{"formula": "zinc-blende CoN", "xc": "r²SCAN", "density [g/cm³]": 6.37, "energy above competing phases [meV/atom]": 167, "states at Fermi level [per eV per atom]": 0.49}